DFT results

We ran r2SCAN meta-GGA on hexagonal ZnNdON in P6_3mc, No. 186 (remark: 4f moments left out) and found that its magnetic moment is 0.0 μB per atom.

We ran r2SCAN meta-GGA on anticotunnite sodium sulfide and found that its ΔHf is -1.2 eV/atom. When Na2S (Fm-3m) is measured, the formation enthalpy is -366.1 kJ/mol (298 K).

We ran DD-r2SCANH with spin-orbit coupling on monoclinic Pb2TlF7 in C2/m, No. 12 and found that its offset of the lowest direct gap above the band gap computed with DD-r²SCANH is 0.09 eV.

We ran PBEsol on MgO: MgO with 1 C, 2 O, 1 Ti and 1 H added, and 1 Mg removed, in charge state +1, structure 85192a and found that its energy relative to the initial configuration is 2.06 eV.